Q: What does r2SCAN give for Sr₂Pd₄Ge₃Sb (P-4m2, #115)?
A: The absolute value of eQV_zz/h at the antimony nucleus is 252 MHz and the highest Sb NQR frequency is 75.5 MHz.

Q: What does r²SCAN+U give for BaCaVO(PO4)2 (P21/c)?
A: The absolute value of eQV_zz/h at the calcium nucleus is 1.71 MHz, the highest Ca NQR frequency is 0.340 MHz, the EFG Vzz (V) is 6.25 ×10²¹ V/m², the electric field gradient asymmetry η at the vanadium nucleus is 0.15, the absolute value of eQV_zz/h at the vanadium nucleus is 7.86 MHz and the highest V NQR frequency is 1.68 MHz.

Task: estimate the r2SCAN result for ScZrAg (Cmcm, #63).
Answer: absolute value of eQV_zz/h at the zirconium nucleus 31.6 MHz, highest Zr NQR frequency 9.10 MHz, EFG Vzz (Ag) -1.92 ×10²¹ V/m² and electric field gradient asymmetry η at the silver nucleus 0.15

Q: What does r2SCAN give for RbCaZrF7 (Cmcm)?
A: The absolute value of eQV_zz/h at the calcium nucleus is 1.54 MHz, the highest Ca NQR frequency is 0.308 MHz, the EFG Vzz (Zr) is -2.52 ×10²¹ V/m², the electric field gradient asymmetry η at the zirconium nucleus is 0.63, the absolute value of eQV_zz/h at the zirconium nucleus is 10.7 MHz and the highest Zr NQR frequency is 3.01 MHz.